First-principles data

Al<sub>2</sub>O<sub>3</sub>(0001) (α phase, clean surface), surface O atom (bonded to 2 Al, and to Ta of the adsorbate; 0.3 Å above the adsorbate-free surface's top heavy atom) beside reacted Ta(NMe2)5 (split into C8H24N4Ta (on Al and O) and C2H6N (on Al)), coverage = 0.73/nm2 by r²SCAN+rVV10 (remark: other products may be lower) => shortest O-Al bond distance 1.79 Å, longest O–Al bond 1.89 Å, length of the O-Ta bond to the adsorbed species 2.10 Å